| Formula | Case | Method | Remark | Cross section at the 1st of 2 maxima in the O K-edge NEXAFS spectrum [Mb] | O K-edge XAS peak cross-section (peak 2 of 2) [Mb] |
|---|---|---|---|---|---|
| glassy InGaZnO4 | O atom (neighbours Ga at 1.93 Å (which has 6 O), Zn at 1.94 Å (5 O), In at 2.07 Å (5 O)), quenched sample no. 5, free of defects, convolved with a 1 eV broadening function, energies calibrated on the observed peak of ZnO | r2SCAN with half a core hole | not checked against measurements; a learned potential made the glass | 1.15 | 0.85 |